Simulation summary

According to B3LYP-D4/C-PCM with no outer waters, aqueous [Ca(HO2)(H2O)6]⁺ (distorted dodecahedral, singlet, ligand bound by 1 O and 1 OH, protonated at coordinated O; ligand, in any protonation state: peroxide) has a bond distance R(Ca–O) to the ligand of 2.292 angstrom, a bond length from Ca to the ligand's OH of 2.463 Å, a minimum Ca–O(H2O) bond distance of 2.439 angstrom and a maximum Ca–O(water) bond length of 2.494 angstrom.